Calculated properties

When a neutral vacancy on the O sublattice (V_{O}) in Au1 K1 Na2 O2 [Pnnm, orthorhombic] (24-atom cell, from the pure elements) is calculated with GGA-PBE (remark: doubtful), the formation energy is 3.36 eV.
When neutral antisite C on the B sublattice (C_{B}) (next to 5 B and 1 C) in B13 C2 [R3̄m, rhombohedral] (30-atom cell, C-rich) is calculated with r²SCAN, the formation energy is 0.01 eV.
We ran MACE-MPA-0 (machine-learned potential) on a neutral vacancy on the O sublattice (V_{O}) (next to 2 Zr) in Nb1 O4 Zr1 [P4̄m2, tetragonal] (24-atom cell, from the pure elements) and found that its formation energy is 5.34 eV.
When neutral antisite W on the Mo sublattice (W_{Mo}) (next to 6 S) in Mo1 S2 Te2 W1 [P3m1, trigonal] (36-atom cell, from the pure elements) is calculated with PBE+D3(BJ), the formation energy is 0.16 eV.